Formula	System	Method	Remark	Result
Co (0001), bare	reaction [C4H7O]* + Ru(tmm)(CO)3 → [C4H7O]Ru(tmm)(CO)2* + CO (Ru(tmm)(CO)3 = tricarbonyl(trimethylenemethane)ruthenium) at a full inhibitor layer of butanal (bound by butanal → C4H7O* + ½ H2; 6.1 per nm²), less one molecule per cell,, 1.47 nm² cell, gas at 10 Pa	transition-state theory on r2SCAN+rVV10	not checked against measurements; a structure isn't fully relaxed; from a constrained structure, not a true saddle; the final products' energy is unknown; the reference layer relaxed to a lower form; with estimated vibrations	log10 of the site-normalised net rate (s⁻¹) at 150 °C, parallel reactions not considered -49.1; log10 of the site-normalised net rate (s⁻¹) at 250 °C, parallel reactions not considered -39.9; log10 of the site-normalised net rate (s⁻¹) at 350 °C, parallel reactions not considered -33.7
Ru (0001), bare	reaction C9H22NO3Si* → C9H21NO3Si + H* at a full inhibitor layer of (3-aminopropyl)triethoxysilane (bound by APTES → SiC9H22NO3* + ½ H2; 1.3 per nm²), 1.57 nm² cell	transition-state theory on rev-vdW-DF2//r2SCAN+rVV10	r2SCAN+rVV10 missed its lab check on layers' densities and losses; faster ways of decomposing weren't searched; the loss may only thin the layer	log10 of the site-normalised net rate (s⁻¹) at 150 °C, parallel reactions not considered -13.8; log10 of the site-normalised net rate (s⁻¹) at 250 °C, parallel reactions not considered -6.8; log10 of the site-normalised net rate (s⁻¹) at 350 °C, parallel reactions not considered -2.1; log10 of the site-normalised net rate (s⁻¹) at 450 °C, parallel reactions not considered 1.3